Simulation summary

At the PBEsol level, trigonal PbHgS2 [P3m1] shows a mean electron mass of 0.18 electron masses.
According to revPBE, trigonal Cd3Sn3SSe5 [P3m1] has a mean electron mass of 0.82 electron masses.
At the PBE level, rhombohedral Li2TaNbO6 [R3] (strained +1.5% in shear between [11-20] and [0001]) shows a mean electron mass of 1.20 electron masses.
According to r2SCAN+D3(BJ), tetragonal ZnSnO2 [P4/nmm] has a mean electron mass of 0.38 electron masses.
At the PBEsol level, rhombohedral YAlN2 [R-3m] (at 12 GPa) shows a mean electron mass of 0.29 electron masses.
According to vdW-DF2, CrO3 [Ama2] (-2.4% biaxial strain in the (001) plane) (remark: doubtful: the k-points may have missed a band edge, or a crossing of bands) has a mean electron mass of 5.55 electron masses.
According to BLYP, orthorhombic phosphorus pentaselenide [Fdd2] has a mean electron mass of 0.52 electron masses.
According to PBE+D3(BJ), WSe3 [P4/ncc] has a mean electron mass of 0.33 electron masses.
According to mBJ, In2GaAlN4 [R3m] has a mean electron mass of 0.19 electron masses.
At the PBEsol level, rhombohedral Ca2TiSnO6 [R3m] (remark: doubtful) shows a mean electron mass of 1.70 electron masses.
At the PBEsol level, trigonal BeZn3S4 [P3m1] ((11-20) in-plane biaxial strain of -1%) shows a mean electron mass of 0.21 electron masses.
According to PBE, monoclinic CSiO4 [P2_1] has a mean electron mass of 1.05 electron masses.